## Na2Hg2Te3 (R-3m, rhombohedral), temperature: 300
a constant relaxation time in r2SCAN with spin-orbit coupling results
undoped Seebeck coefficient at room temperature: -82 μV/K